Simulation summary

- In4GaAlN6 [P3, #143], strained +4.5% in shear between [11-20] and [1-100]: HSE06@PBE theoretical min. direct gap 1.308 eV
- C2F6Se [P21/m, #11]: r2SCAN+D3(BJ) theoretical min. direct gap 3.070 eV
- C4H10N4O2 [P21/c, #14], strained +3.6% in shear between [010] and [001]: HSE06+D3 theoretical min. direct gap 5.901 eV, E(ε) − E(0) 0.272 meV/atom, shear stress 0.336 GPa
- CdHg2ZnTe4 [I-4, #82]: PBEsol (remark: doubtful: the gap is so narrow that the bands may be crossed or inverted) theoretical min. direct gap 0.080 eV
- ZrS3 [Cmcm, #63]: GFN1-xTB (tight binding) (remark: doubtful: it relaxed to a cell whose proportions differ from the given one's by over 8%) theoretical min. direct gap 1.080 eV; vs observed: ZrS3 (ZrSe3 type, P21/m): smallest direct gap = 2.57 eV (single crystal, E perpendicular to b, optical absorption)
- Sr4SbAsBr2 [I-4m2, #119]: r2SCAN0 theoretical min. direct gap 2.680 eV
- wurtzite-derived ZnSiN2: HSE06 theoretical min. direct gap 5.190 eV, median ħω of optical transitions 10.65 eV
- cation-ordered rock-salt Li3NbO4: evGW@r2SCAN theoretical min. direct gap 7.060 eV, median ħω of optical transitions 11.89 eV